compound, symmetry, system, functional, remark, energy of substitution [eV]
MgVO3, "Cmcm, No. 63", "manganese replacing vanadium, substitution level 1/8", r2SCAN+rVV10, doubtful: it includes the strain energy of another functional's geometry, 3.38
MoNi2Si2, "P4/mbm, No. 127", "zinc replacing silicon, substitution level 1/12", DFT-LDA, doubtful: it includes the strain energy of another functional's geometry, 0.89
AuSnBi, "P3m1, No. 156", "lithium replacing tin, substitution level 1/9", MACE-MPA-0 (machine-learned potential), doubtful: it relaxed to a cell whose proportions differ from the given one's by over 8%, -0.29
CaCu2Zn2, "I4/mmm, No. 139", "gallium replacing zinc, substitution level 1/10", r2SCAN meta-GGA, -, -0.40